Simulation summary

We ran PBE on PVO4 [I-4] and found that its shear modulus (VRH average) is 9.01 GPa, its Hill Young's modulus EH is 23.13 GPa, its single-crystal elastic constant C11 is 37.65 GPa, its single-crystal elastic constant C12 is -1.92 GPa, its single-crystal elastic constant C13 is 15.01 GPa and its single-crystal elastic constant C33 is 32.65 GPa.

We ran SevenNet-0 (machine-learned potential) on ordered Na0.5Li0.5Ta0.5Nb0.5O3 [R3] and found that its shear modulus (VRH average) is 49.93 GPa, its Hill Young's modulus EH is 127.9 GPa, its single-crystal elastic constant C11 is 167.8 GPa, its single-crystal elastic constant C12 is 50.59 GPa, its single-crystal elastic constant C13 is 62.37 GPa and its single-crystal elastic constant C33 is 191.8 GPa.

When SrCaMg4 [P63mc] is calculated with PET-MAD-S 1.6 (machine-learned potential), the shear modulus (VRH average) is 17.77 GPa, the Hill Young's modulus EH is 43.37 GPa, the largest normal-mode wavenumber at the simulation cell's Brillouin-zone center is 250.2 cm^-1, the excess enthalpy over a mechanical mixture of P63/mmc CaMg2 and P63/mmc SrMg2 is 1.934 meV atom⁻¹, the isotropic Poisson ratio (VRH) is 0.220 and the polycrystalline longitudinal sound velocity is 4.913 km/s.

When Pb4TeSSe2 [I4/mmm] is calculated with MACE-MPA-0 (machine-learned potential), the shear modulus (VRH average) is 20.36 GPa, the Hill Young's modulus EH is 52.70 GPa, the largest normal-mode wavenumber at the simulation cell's Brillouin-zone center is 181.3 cm^-1, the isotropic Poisson ratio (VRH) is 0.294, the polycrystalline longitudinal sound velocity is 3.012 km/s and the isotropic aggregate VS is 1.628 km/s.

When In3P2As [Cm] is calculated with GFN1-xTB (tight binding), the shear modulus (VRH average) is 21.70 GPa, the Hill Young's modulus EH is 58.36 GPa, the isotropic Poisson ratio (VRH) is 0.344 and the empirical-model Hv is 3.277 GPa.

When Fe2CoRh [Fm-3m] is calculated with PET-OMat-S (machine-learned potential), the shear modulus (VRH average) is 49.10 GPa, the Hill Young's modulus EH is 134.5 GPa, the largest normal-mode wavenumber at the simulation cell's Brillouin-zone center is 215.9 cm^-1, the excess enthalpy over a mechanical mixture of Pm-3m FeRh and Pm-3m FeCo is 42.19 meV atom⁻¹, the isotropic Poisson ratio (VRH) is 0.370 and the polycrystalline longitudinal sound velocity is 5.141 km/s.

When HfWN2 [P-6m2] is calculated with PET-OMAD-S (machine-learned potential), the shear modulus (VRH average) is 187.4 GPa, the Hill Young's modulus EH is 462.9 GPa, the single-crystal elastic constant C11 is 559.3 GPa, the single-crystal elastic constant C12 is 133.9 GPa, the single-crystal elastic constant C13 is 164.8 GPa and the single-crystal elastic constant C33 is 579.6 GPa.

When ordered CdTe0.25S0.75 [P-43m] is calculated with PET-OMat-S (machine-learned potential), the shear modulus (VRH average) is 15.38 GPa, the Hill Young's modulus EH is 41.61 GPa, the excess enthalpy over a mechanical mixture of F-43m CdTe and F-43m CdS is 28.61 meV atom⁻¹, the isotropic Poisson ratio (VRH) is 0.353, the polycrystalline longitudinal sound velocity is 3.716 km/s and the isotropic aggregate VS is 1.772 km/s.

When Zn2SnSiN4 [Pc] is calculated with PBEsol, the shear modulus (VRH average) is 87.33 GPa, the Hill Young's modulus EH is 224.4 GPa and the isotropic Poisson ratio (VRH) is 0.285.

We ran PET-OMat-S (machine-learned potential) on ordered Mg0.5Zn0.5O [P-4m2] and found that its shear modulus (VRH average) is 45.61 GPa, its Hill Young's modulus EH is 121.5 GPa and its excess enthalpy over a mechanical mixture of F-43m ZnO and F-43m MgO is -11.71 meV atom⁻¹.

When TiSn3S4Te2Se2 [Cm] is calculated with PET-OMat-S (machine-learned potential), the shear modulus (VRH average) is 14.81 GPa, the Hill Young's modulus EH is 37.77 GPa, the largest normal-mode wavenumber at the simulation cell's Brillouin-zone center is 314.3 cm^-1 and the excess enthalpy over a mechanical mixture of R3m TiSn3S4Te4 and R3m TiSn3S4Se4 is -5.624 meV atom⁻¹.

We ran SevenNet-l3i5 (machine-learned potential) on TaMnIrAl [F-43m] and found that its shear modulus (VRH average) is 20.61 GPa, its Hill Young's modulus EH is 59.61 GPa, its single-crystal elastic constant C11 is 187.0 GPa, its single-crystal elastic constant C12 is 183.5 GPa, its single-crystal elastic constant C44 is 60.61 GPa and its isotropic Poisson ratio (VRH) is 0.446.

When ScIn2N3 [Cc] is calculated with MACE-MPA-0 (machine-learned potential), the shear modulus (VRH average) is 44.98 GPa, the Hill Young's modulus EH is 119.3 GPa, the isotropic Poisson ratio (VRH) is 0.326, the polycrystalline longitudinal sound velocity is 5.567 km/s, the isotropic aggregate VS is 2.829 km/s and the elastic-constant Debye temperature TD is 377.9 K.

We ran PET-OMAD-S (machine-learned potential) on ordered In0.4Ga0.2Al0.4As [R3m] and found that its shear modulus (VRH average) is 29.90 GPa, its Hill Young's modulus EH is 76.93 GPa, its single-crystal elastic constant C11 is 105.6 GPa, its single-crystal elastic constant C12 is 39.84 GPa, its single-crystal elastic constant C13 is 33.07 GPa and its single-crystal elastic constant C33 is 117.3 GPa.

We ran SevenNet-l3i5 (machine-learned potential) on TiBiFeRuO6 [R3] and found that its shear modulus (VRH average) is 29.11 GPa, its Hill Young's modulus EH is 81.46 GPa, its single-crystal elastic constant C11 is 209.2 GPa, its single-crystal elastic constant C12 is 132.6 GPa, its single-crystal elastic constant C13 is 108.8 GPa and its single-crystal elastic constant C33 is 141.0 GPa.

We ran PBE on K2Sn2AsSb [P3m1] and found that its shear modulus (VRH average) is 13.51 GPa, its Hill Young's modulus EH is 33.77 GPa, its single-crystal elastic constant C11 is 45.55 GPa, its single-crystal elastic constant C12 is 14.56 GPa and its single-crystal elastic constant C13 is 13.15 GPa.